Computed values

| Compound | Space group | System | Method | Remark | Net spin on the atom (in its Voronoi cell) [electrons] |
|---|---|---|---|---|---|
| 4H-SiC | P63mc | vacancy of Si next to interstitial H, 4H polytype, charge -1, spin 1, on the hexagonal site of Si, about C3v symmetry, nucleus: C with 3 Si at 1.83 Å, with the most spin, mean of 3 alike | r2SCAN on HSE06 geometries | - | 0.516 |
| low quartz (silicon dioxide) | - | Sc substitutional on Si (Sc_Si), charge 0, spin 1/2, about C1 symmetry, nucleus: Si with 4 O at 1.60 to 1.63 Å, 3.47 Å from the atom with the most spin | DD-PBE0 on HSE06 geometries | HSE06, which gave the structure, may spread the hole too far | -0.001 |
| diamond cubic Si | Fd-3m | interstitial Hf, charge 0, spin 1, about C3v symmetry, nucleus: Si with 4 Si at 2.31 to 2.36 Å, 4.83 Å from the atom with the most spin, mean of 3 alike | DD-PBE0 on HSE06 geometries | the ground state is unsure; sensitive to the k-mesh | 0.014 |
| beta-trisilicon tetranitride | - | P–B defect pair (P_Si–B_Si), charge +1, spin 1/2, about C1 symmetry, nucleus: P with 4 N at 1.65 to 1.67 Å, part of the defect, 4.1 Å from the atom with the most spin | r2SCAN on HSE06 geometries | - | -0.001 |
| monoclinic hafnium dioxide | P2_1/c, No. 14 | vacancy–F defect pair (v_O–F_O), charge 0, spin 1/2, on the O site with 4 Hf at a mean 2.20 Å and the O site with 3 Hf at a mean 2.08 Å, about C1 symmetry, nucleus: Hf with 7 O at 2.04 to 2.27 Å, 3.57 Å from the atom with the most spin | PBEsol on HSE06 geometries | - | 0.011 |
| zinc-blende Si0.5Ge0.5 | - | vacancy–vacancy defect pair (v_Si–v_Ge), an ordered alloy, charge -1, spin 1/2, about C1 symmetry, nucleus: Si with 4 Ge at 2.39 to 2.42 Å, 2.39 Å from the atom with the most spin | PBEsol on HSE06 geometries | the ground state is unsure; sensitive to the k-mesh | 0.028 |
| zinc-blende indium(III) phosphide | F-43m, No. 216 | missing In atom (v_In), charge 0, spin 1/2, about Cs symmetry, nucleus: In with 4 P at 2.55 to 2.56 Å, 4.33 Å from the atom with the most spin | PBEsol on HSE06 geometries | a lower, rearranged state exists; the state is in doubt | 0.017 |
| monoclinic ZrO2 | P21/c | interstitial H next to interstitial H, charge +1, spin 1/2, about C1 symmetry, nucleus: Zr with 7 O at 2.05 to 2.29 Å, 3.32 Å from the atom with the most spin | PBEsol on HSE06 geometries | this charge is never the stable one | 0.051 |